Relaxed structures from a DFT study of Ni on Ga's site at the As core of the 90° Shockley partial in GaAs (F-43m)

They can include metastable forms and reference structures, such as a clean host or a free molecule. Learned potentials proposed many of the starting structures, and made any amorphous part.

The defect in the dipole's cell (As288Ga287Ni, net moment 3 μB), relaxed in r2SCAN:
576
Lattice="19.6274 -19.6999 0.0151 21.968 19.6999 -0.0305 0 0 16.0337" pbc="T T T"
Ga 22.723 -15.996 0.01
As 15.681 -13.53 0.009
As 22.624 -13.539 0.007
Ga 18.004 -12.708 0.011
As 10.982 -10.25 0.021
As 17.972 -10.248 0.007
Ga 20.293 -9.433 0.005
As 20.333 -6.974 0.003
Ga 22.653 -6.152 -0.001
Ga 8.596 -6.114 0.017
Ga 15.707 -6.137 0
As 29.56 -3.753 0.006
As 8.503 -3.657 0.017
As 22.769 -3.693 -0.001
Ga 3.808 -2.865 0.014
Ga 18.194 -2.867 0
As 18.536 -0.423 0
Ga 1.103 0.416 0.021
As 35.444 2.827 0.002
As 21.143 2.871 -0.004
Ga 23.473 3.707 -0.007
Ga 37.756 3.712 -0.013
Ga 16.642 3.751 -0.001
As 30.603 6.105 0.029
As 16.71 6.186 0.005
As 23.582 6.163 -0.002
Ga 19.003 6.991 -0.002
Ga 25.912 6.976 0.001
Ga 32.939 6.961 -0.001
As 19.022 9.438 0.003
As 25.947 9.437 -0.002
Ga 14.425 10.205 0.025
Ga 21.318 10.265 -0.006
Ga 28.273 10.263 0.01
As 21.277 12.72 -0.01
As 28.246 12.727 -0.006
Ga 16.679 13.464 -0.013
Ga 23.581 13.544 -0.013
As 23.47 15.999 -0.023
Ga 18.844 16.799 -0.022
As 3.445 -0.414 0.076
Ga 7.907 0.399 0.057
Ga 30.586 3.617 0.083
As 14.394 12.642 0.065
Ga 31.868 -3.022 0.211
Ga 13.889 0.62 0.267
As 32.427 -0.631 0.723
Ga 11.644 0.61 1.301
As 34.72 -0.618 1.741
Ga 12.181 -6.047 1.943
As 12.243 -3.565 1.852
As 28.792 -0.479 1.945
Ga 24.33 0.424 1.93
As 10.97 2.932 1.894
Ga 8.703 7.011 1.945
As 16.981 -16.815 2.011
Ga 19.286 -15.984 2.015
As 19.171 -13.532 2.012
As 26.045 -13.507 1.988
Ga 14.473 -12.741 2.015
Ga 21.477 -12.715 2.009
As 14.469 -10.259 2.009
As 21.442 -10.26 2.007
As 28.305 -10.259 1.987
Ga 30.614 -9.508 2
Ga 9.818 -9.386 2.029
Ga 16.804 -9.431 2.014
Ga 23.744 -9.435 2.006
As 30.604 -7.083 2.005
As 16.846 -6.962 2.018
As 23.774 -6.982 2.004
As 9.83 -6.894 2.016
Ga 19.184 -6.151 2.01
Ga 26.08 -6.177 1.997
As 5.023 -3.669 2.026
As 19.311 -3.691 2.016
As 26.169 -3.72 1.996
Ga 35.101 -3.037 2.007
Ga 21.648 -2.858 2
Ga 28.473 -2.939 2.009
Ga 14.687 -2.806 1.979
As 21.975 -0.41 1.983
Ga 17.502 0.412 2.031
Ga 39.269 0.431 1.97
As 4.237 2.872 1.998
As 17.717 2.87 2.004
As 24.638 2.872 1.986
Ga 34.155 3.575 2.007
Ga 20.02 3.699 2.003
Ga 27.011 3.667 1.996
Ga 6.492 3.753 1.96
Ga 13.21 3.824 1.965
As 27.09 6.138 1.999
As 34.102 6.076 1.994
As 13.267 6.245 1.998
As 20.127 6.154 2.003
Ga 29.437 6.945 2.04
Ga 15.573 6.984 2.009
Ga 22.435 6.987 2.002
As 15.579 9.42 2.025
As 22.471 9.445 2.001
As 29.464 9.433 2.014
Ga 17.868 10.241 2.007
Ga 24.786 10.271 2.001
As 17.824 12.688 2.005
As 24.758 12.732 1.995
Ga 20.11 13.524 1.995
Ga 27.078 13.571 2.001
As 20 15.977 1.983
Ga 22.281 16.816 1.98
As 21.954 19.273 1.984
Ga 32.887 -6.306 2.115
Ga 7.344 -2.791 2.063
As 15.211 -0.395 2.06
Ga 4.646 0.423 2.064
As 31.708 2.771 2.136
As 32.851 -3.874 2.237
As 7.029 -0.338 2.201
Ga 31.034 0.395 2.452
As 11.755 -0.358 3.632
Ga 11.192 -2.748 3.912
As 38.072 -0.429 3.913
Ga 27.648 0.402 3.901
Ga 35.689 0.415 3.879
Ga 9.857 3.801 3.924
As 9.845 6.232 3.941
As 20.439 -16.824 4.017
Ga 22.731 -15.995 4.02
As 15.677 -13.541 4.014
As 22.619 -13.544 4.014
Ga 18.001 -12.717 4.014
Ga 24.911 -12.722 4.007
As 10.983 -10.259 4.026
As 17.973 -10.258 4.013
As 24.866 -10.276 4.008
Ga 27.162 -9.48 3.998
Ga 13.307 -9.384 4.005
Ga 20.293 -9.441 4.011
As 20.333 -6.983 4.01
As 27.159 -7.047 4.005
As 13.328 -6.895 3.983
Ga 29.466 -6.336 4.013
Ga 22.646 -6.154 4.006
Ga 15.686 -6.106 4.02
Ga 8.674 -5.999 4.027
As 29.46 -3.921 4.001
As 36.233 -3.768 4.031
As 22.764 -3.699 4.003
As 15.782 -3.64 4.029
As 8.699 -3.491 4.03
Ga 3.782 -2.877 4.018
Ga 25.079 -2.878 3.998
Ga 18.166 -2.848 4.017
As 3.441 -0.422 4.017
As 25.349 -0.424 3.972
Ga 1.124 0.421 3.994
Ga 14.053 0.4 4.046
Ga 20.875 0.42 4.022
As 28.151 2.826 4.024
As 14.283 2.876 3.956
As 21.156 2.872 4.003
As 35.415 2.858 3.995
As 7.574 2.997 3.989
Ga 16.58 3.685 4.001
Ga 23.488 3.702 3.995
Ga 37.753 3.701 3.977
As 16.679 6.14 4.012
As 23.597 6.164 4
Ga 32.942 6.948 4.008
Ga 12.134 7.017 4.003
Ga 18.979 6.962 4.006
Ga 25.927 6.986 4.001
As 12.127 9.444 4.01
As 19.008 9.414 4.007
As 25.97 9.457 4
Ga 14.436 10.193 4.039
Ga 21.305 10.251 4.005
Ga 28.301 10.302 4.009
As 21.265 12.706 4
As 28.306 12.787 3.999
Ga 16.683 13.481 4.02
Ga 23.568 13.532 3.996
As 23.452 15.986 3.986
Ga 18.847 16.818 3.98
As 18.526 -0.405 4.074
Ga 30.571 3.612 4.132
As 30.597 6.099 4.072
As 14.418 12.622 4.081
Ga 31.669 -3.047 4.243
Ga 8.068 0.608 4.288
As 31.154 -0.641 4.77
Ga 10.308 0.599 5.327
As 28.852 -0.627 5.762
As 34.775 -0.481 5.927
Ga 39.247 0.42 5.928
As 10.94 2.923 5.905
As 16.958 -16.824 6.016
Ga 19.272 -15.996 6.02
As 19.161 -13.54 6.021
As 26.044 -13.504 6.025
Ga 14.51 -12.699 6.019
Ga 21.47 -12.723 6.02
As 21.433 -10.268 6.018
As 28.308 -10.26 6.004
As 14.487 -10.232 6.006
Ga 30.608 -9.483 6.032
Ga 9.819 -9.39 6.03
Ga 16.82 -9.421 6.015
Ga 23.735 -9.445 6.011
As 30.6 -7.055 6.047
As 16.86 -6.962 6.01
As 23.759 -6.995 6.014
As 9.829 -6.899 6.028
Ga 19.195 -6.151 6.014
Ga 26.065 -6.206 6.014
Ga 12.177 -6.049 6.007
As 26.13 -3.76 6.012
As 4.998 -3.699 6.014
As 19.321 -3.696 6.009
As 12.23 -3.562 6.005
Ga 28.429 -3.033 5.991
Ga 21.658 -2.864 6.01
Ga 35.074 -2.946 6.018
Ga 7.305 -2.81 6.013
As 21.991 -0.417 6.017
Ga 24.309 0.436 5.998
As 4.233 2.877 6.013
As 17.696 2.866 6.011
As 24.622 2.882 6.008
Ga 13.229 3.717 5.972
Ga 20.014 3.687 6.004
Ga 26.978 3.696 6.002
Ga 34.234 3.692 6.038
Ga 6.498 3.756 6.018
As 20.122 6.147 6.008
As 13.253 6.169 5.995
As 27.079 6.158 6.014
As 34.155 6.155 6.011
Ga 8.708 7.002 5.963
Ga 15.552 6.959 6.018
Ga 22.434 6.976 6.004
Ga 29.422 6.974 6.049
As 15.571 9.401 6.04
As 22.468 9.434 6.006
As 29.458 9.451 6.022
Ga 17.865 10.221 6.013
Ga 24.783 10.257 6.004
As 17.831 12.667 6.014
As 24.749 12.716 5.999
Ga 20.11 13.529 6.004
Ga 27.065 13.547 5.996
As 20.001 15.987 5.989
Ga 22.284 16.826 5.99
As 21.972 19.285 5.964
Ga 32.894 -6.294 6.096
Ga 14.642 -2.778 6.055
As 6.748 -0.401 6.094
Ga 4.468 0.414 6.054
Ga 17.326 0.42 6.07
As 32.864 -3.859 6.174
As 14.932 -0.328 6.196
As 31.908 2.824 6.151
Ga 32.549 0.441 6.461
As 10.198 -0.387 7.637
Ga 10.815 -2.773 7.912
As 25.51 -0.423 7.939
Ga 27.903 0.41 7.899
Ga 35.927 0.391 7.882
Ga 9.873 3.771 7.925
As 20.43 -16.825 8.026
Ga 22.723 -15.996 8.026
As 15.681 -13.529 8.027
As 22.624 -13.539 8.024
Ga 18.004 -12.708 8.028
Ga 24.907 -12.678 8.016
As 10.982 -10.249 8.038
As 17.972 -10.247 8.025
As 24.881 -10.236 8.017
Ga 13.316 -9.413 8.014
Ga 20.294 -9.433 8.023
Ga 27.185 -9.435 8.009
As 20.333 -6.974 8.025
As 27.207 -6.989 8.022
As 13.357 -6.94 7.99
Ga 22.653 -6.152 8.022
Ga 8.596 -6.114 8.033
Ga 15.707 -6.137 8.017
As 36.223 -3.795 8.006
As 8.503 -3.658 8.033
As 15.834 -3.681 8.011
As 22.77 -3.692 8.019
As 29.559 -3.75 8.038
Ga 3.808 -2.865 8.031
Ga 18.194 -2.867 8.017
Ga 25.091 -2.865 8.013
As 18.536 -0.423 8.016
As 38.223 -0.437 7.965
Ga 1.103 0.416 8.038
Ga 20.856 0.422 8
As 35.445 2.828 8.02
As 7.629 2.88 7.999
As 21.143 2.871 8.012
As 28.188 2.852 7.985
As 14.36 3.002 8.007
Ga 23.473 3.708 8.01
Ga 37.757 3.713 8.004
Ga 16.642 3.751 8.016
As 30.603 6.106 8.047
As 9.839 6.205 7.962
As 16.71 6.186 8.022
As 23.582 6.163 8.014
Ga 12.133 6.988 7.999
Ga 19.003 6.991 8.014
Ga 25.912 6.976 8.018
Ga 32.939 6.961 8.016
As 12.126 9.423 8.013
As 19.022 9.437 8.02
As 25.947 9.437 8.015
Ga 14.424 10.206 8.045
Ga 21.318 10.264 8.01
Ga 28.273 10.263 8.027
As 21.277 12.719 8.007
As 28.246 12.727 8.01
Ga 16.676 13.463 8.013
Ga 23.58 13.544 8.004
As 23.47 15.999 7.995
Ga 18.845 16.798 7.997
Ga 29.516 -6.211 8.065
As 3.444 -0.414 8.094
Ga 7.907 0.399 8.074
Ga 30.587 3.619 8.102
As 14.39 12.642 8.093
Ga 31.867 -3.022 8.235
Ga 13.889 0.619 8.284
As 32.427 -0.63 8.741
Ga 11.644 0.609 9.318
As 34.72 -0.618 9.758
As 12.242 -3.565 9.868
Ga 24.329 0.425 9.949
As 10.97 2.931 9.911
As 16.982 -16.815 10.028
Ga 19.288 -15.984 10.032
As 19.172 -13.531 10.029
As 26.047 -13.504 10.004
Ga 14.473 -12.742 10.032
Ga 21.479 -12.714 10.026
As 14.468 -10.259 10.026
As 21.443 -10.259 10.024
As 28.308 -10.255 10.009
Ga 30.607 -9.473 10.03
Ga 9.818 -9.386 10.046
Ga 16.804 -9.431 10.031
Ga 23.746 -9.432 10.025
As 16.844 -6.962 10.035
As 23.782 -6.982 10.028
As 9.83 -6.894 10.033
Ga 19.182 -6.151 10.028
Ga 26.096 -6.18 10.038
Ga 12.18 -6.047 9.96
As 5.023 -3.669 10.043
As 19.309 -3.691 10.033
As 26.173 -3.723 10.018
Ga 35.099 -3.038 10.026
Ga 21.646 -2.858 10.019
Ga 14.686 -2.806 9.995
As 28.794 -0.487 9.967
As 21.974 -0.41 10
Ga 17.502 0.412 10.047
Ga 39.269 0.432 9.988
As 4.238 2.873 10.015
As 17.717 2.869 10.02
As 24.638 2.873 10.004
Ga 34.155 3.575 10.025
Ga 20.02 3.699 10.02
Ga 27.01 3.668 10.015
Ga 6.492 3.754 9.976
Ga 13.211 3.82 9.985
As 27.089 6.138 10.017
As 34.102 6.076 10.011
As 13.269 6.24 10.018
As 20.128 6.154 10.019
Ga 8.704 7.013 9.962
Ga 15.573 6.985 10.027
Ga 22.435 6.987 10.019
As 15.578 9.42 10.044
As 22.471 9.445 10.018
As 29.463 9.433 10.031
Ga 17.867 10.239 10.025
Ga 24.786 10.272 10.017
As 17.826 12.687 10.025
As 24.759 12.733 10.012
Ga 20.111 13.523 10.013
Ga 27.078 13.571 10.018
As 20.001 15.977 10
Ga 22.281 16.817 9.997
As 21.955 19.274 10.002
As 30.548 -7.044 10.115
Ga 32.854 -6.311 10.141
Ga 28.484 -2.953 10.058
Ga 7.345 -2.791 10.08
As 15.212 -0.396 10.076
Ga 4.646 0.424 10.081
Ga 29.437 6.946 10.057
As 7.029 -0.338 10.219
As 31.709 2.769 10.155
As 32.849 -3.879 10.258
Ga 31.034 0.392 10.473
As 11.756 -0.359 11.649
Ga 11.193 -2.748 11.929
As 38.071 -0.429 11.93
Ga 27.648 0.399 11.917
Ga 35.688 0.414 11.895
Ga 9.858 3.801 11.94
As 20.442 -16.82 12.034
Ga 22.735 -15.991 12.037
As 15.677 -13.541 12.031
As 22.625 -13.538 12.031
Ga 18.001 -12.717 12.031
Ga 24.918 -12.714 12.024
As 10.983 -10.259 12.043
As 17.973 -10.258 12.03
As 24.878 -10.264 12.025
Ga 13.306 -9.385 12.022
Ga 20.293 -9.44 12.028
Ga 27.176 -9.446 12.014
As 20.332 -6.983 12.027
As 27.259 -7.01 12.021
As 13.326 -6.896 11.999
Ni 29.469 -6.327 12.04
Ga 22.646 -6.155 12.024
Ga 15.684 -6.106 12.037
Ga 8.674 -5.999 12.044
As 29.458 -4.028 12.016
As 36.232 -3.77 12.048
As 22.763 -3.699 12.019
As 15.781 -3.64 12.046
As 8.7 -3.491 12.047
Ga 3.783 -2.877 12.035
Ga 25.079 -2.88 12.015
Ga 18.164 -2.848 12.034
As 3.441 -0.421 12.034
As 25.348 -0.425 11.989
Ga 1.125 0.423 12.011
Ga 20.875 0.421 12.039
As 28.151 2.824 12.041
As 14.285 2.872 11.973
As 21.156 2.872 12.02
As 35.415 2.858 12.012
As 7.574 2.998 12.005
Ga 16.581 3.684 12.018
Ga 23.487 3.703 12.012
Ga 37.754 3.7 11.994
As 16.68 6.139 12.029
As 9.846 6.233 11.958
As 23.596 6.165 12.017
Ga 32.941 6.947 12.025
Ga 12.134 7.02 12.019
Ga 18.979 6.961 12.022
Ga 25.926 6.988 12.018
As 12.124 9.447 12.026
As 19.009 9.413 12.024
As 25.97 9.458 12.017
Ga 21.306 10.25 12.021
Ga 28.301 10.303 12.026
As 21.268 12.706 12.017
As 28.306 12.787 12.016
Ga 16.678 13.479 12.035
Ga 23.57 13.532 12.013
As 23.453 15.987 12.003
Ga 18.846 16.818 11.996
As 18.526 -0.405 12.091
Ga 14.055 0.398 12.063
Ga 30.57 3.611 12.148
As 30.597 6.098 12.089
Ga 14.432 10.196 12.055
As 14.411 12.624 12.097
Ga 31.642 -3.072 12.257
Ga 8.069 0.609 12.304
As 31.15 -0.658 12.784
Ga 10.308 0.599 13.343
As 28.847 -0.643 13.771
As 34.773 -0.483 13.943
Ga 39.247 0.42 13.944
As 10.941 2.923 13.922
As 16.959 -16.824 14.032
Ga 19.273 -15.996 14.036
As 19.162 -13.54 14.038
As 26.045 -13.502 14.042
Ga 14.509 -12.701 14.035
Ga 21.472 -12.723 14.036
As 21.434 -10.267 14.034
As 28.311 -10.257 14.016
As 14.486 -10.233 14.022
Ga 30.603 -9.453 14.035
Ga 9.818 -9.39 14.046
Ga 16.818 -9.422 14.032
Ga 23.737 -9.444 14.025
As 16.858 -6.962 14.026
As 23.767 -6.996 14.025
As 30.557 -7.021 13.977
As 9.829 -6.899 14.045
Ga 19.192 -6.151 14.029
Ga 26.082 -6.213 14.005
Ga 12.177 -6.05 14.024
As 26.132 -3.765 14.024
As 4.998 -3.698 14.031
As 19.32 -3.696 14.025
As 12.23 -3.562 14.022
Ga 28.437 -3.056 13.98
Ga 21.656 -2.865 14.025
Ga 35.07 -2.948 14.032
Ga 7.306 -2.81 14.03
As 21.99 -0.417 14.034
Ga 24.308 0.437 14.013
As 4.234 2.878 14.03
As 17.696 2.866 14.028
As 24.621 2.882 14.025
Ga 13.231 3.714 13.986
Ga 20.013 3.687 14.021
Ga 26.977 3.697 14.018
Ga 6.499 3.757 14.035
As 20.123 6.147 14.026
As 13.255 6.165 14.006
As 27.078 6.158 14.03
As 34.154 6.152 14.027
Ga 8.709 7.005 13.978
Ga 15.553 6.959 14.034
Ga 22.434 6.976 14.021
As 22.468 9.434 14.023
As 29.457 9.451 14.039
Ga 17.865 10.22 14.029
Ga 24.783 10.257 14.021
As 17.834 12.666 14.026
As 24.75 12.716 14.016
Ga 20.112 13.529 14.018
Ga 27.066 13.548 14.014
As 20.002 15.987 14.005
Ga 22.285 16.826 14.006
As 21.972 19.286 13.981
Ga 32.867 -6.303 14.107
Ga 14.642 -2.779 14.073
As 6.749 -0.4 14.111
Ga 4.469 0.415 14.071
Ga 17.327 0.42 14.087
Ga 34.232 3.689 14.054
Ga 29.421 6.974 14.065
As 15.571 9.401 14.055
As 32.86 -3.866 14.186
As 14.933 -0.329 14.213
As 31.906 2.818 14.165
Ga 32.544 0.432 14.473
As 10.198 -0.386 15.653
Ga 10.815 -2.773 15.929
Ga 27.902 0.408 15.907
Ga 35.926 0.39 15.898
Ga 9.873 3.771 15.941
As 20.43 -16.825 16.043
Ga 24.907 -12.679 16.033
As 24.881 -10.236 16.032
Ga 13.316 -9.413 16.031
Ga 27.185 -9.436 16.019
As 27.207 -6.989 16.027
As 13.357 -6.94 16.007
Ga 29.518 -6.214 16.027
As 36.222 -3.795 16.02
As 15.834 -3.681 16.029
Ga 25.09 -2.867 16.023
As 25.509 -0.424 15.954
As 38.222 -0.436 15.981
Ga 20.856 0.422 16.017
As 7.629 2.88 16.015
As 28.187 2.851 15.997
As 14.359 3.003 16.023
As 9.839 6.206 15.977
Ga 12.133 6.986 16.002
As 12.127 9.421 16.013
